Na₂LaScSeS₃ [No. 6], lattice fixed to that of Na₂YScSeS₃ by DFT-HSE06 -> theoretical direct band gap 2.564 eV
FrLiS [No. 63] by DFT-HSE06 -> theoretical direct band gap 2.779 eV
C₆N₆O₃ [No. 176], under 2 GPa pressure by DD-r²SCANH -> theoretical direct band gap 4.595 eV
ordered GaSe₀.₅S₀.₅ [No. 160], +1% (0001) biaxial strain by DFT (LDA) -> theoretical direct band gap 0.894 eV